Task: estimate the HSE12s+SOC result for the (100) surface of LaPdGaAl2 (Imm2) (8.6 Å film).
Answer: theoretical band gap 0.0 eV

Task: estimate the HSEsol result for the (100) surface plane of tetragonal CaScPt2Al (#119) (slab thickness = 8.3 Å).
Answer: theoretical band gap 0.0 eV

Task: estimate the HSE12s result for rhombohedral BaPt3 (#166).
Answer: theoretical band gap 0.0 eV

Task: estimate the WC+SOC result for a (001) slab of Sr3Rh4Zn2 (~8 Å thick, indexed on the ordered crystal's axes).
Answer: theoretical band gap 0.0 eV

Q: What does LDA give for the (11-20) surface plane of hexagonal Mg3Ga (#187) (slab thickness = 7.9 Å)?
A: The theoretical band gap is 0.0 eV.

Q: What does vdW-DF give for the (11-20) surface plane of hexagonal LaYNi4Sn2 (#187) (slab thickness = 8.7 Å)?
A: The theoretical band gap is 0.0 eV.

Task: estimate the HSE06 result for the (101) surface plane of tetragonal Ti3Nb2Ru5 (#123) (slab thickness = 9.0 Å).
Answer: theoretical band gap 0.0 eV

Task: estimate the PBEsol+DMFT result for the (001) surface plane of tetragonal NbMn4P2 (#136) (slab thickness = 3.6 Å).
Answer: theoretical band gap 0.0 eV

Q: What does HSE06 give for orthorhombic Sc3InGaN5 (#44)?
A: The theoretical band gap is 2.1 eV.

Q: What does HISS give for the (010) surface plane of α-dirubidium telluride (slab thickness = 11.0 Å)?
A: The theoretical band gap is 2.4 eV.
Experimentally, bulk Rb2Te (phase not stated) has a band gap of 3.3 eV.

Q: What does BLYP give for tetragonal Al4SnSiSe2 (#82)?
A: The theoretical band gap is 1.1 eV.

Q: What does r2SCAN give for the (100) surface plane of orthorhombic Hf2Co2Zn (#71) (slab thickness = 8.0 Å)?
A: The theoretical band gap is 0.0 eV.